DFT results

formula	space group	functional	remark	result
Zr2Ti3N5	Immm	DFT-PBEsol	-	elastic Debye temperature 793.7 K
FeSeO3F	P21/c	DFT (r2SCAN)	not the ground state	largest spin moment on one atom 4.060 μB